DFT results

## InGaZnO4 (amorphous, low density, 4.75 g/cm³), O atom (bonded to 1 In, 1 Ga and 2 Zn; 2.70 Å from the defect) at interstitial H (charge -1; as H on metal; nearest metals Zn at 1.6 Å, In at 2.1 Å, Zn at 2.1 Å, Ga at 3.0 Å and In at 3.2 Å)
r2SCAN meta-GGA results
remark: not checked against measurements; a learned potential made the glass; usually not the lowest form at this charge; without the cell's charged background, about 0.2 eV higher per unit of positive charge; with the core hole its sign may differ
initial-state O 1s binding-energy shift (relative to its element's mean in the defect-free film): 0.04 eV
initial-state O 1s binding-energy shift (relative to the same atom without the defect): -0.29 eV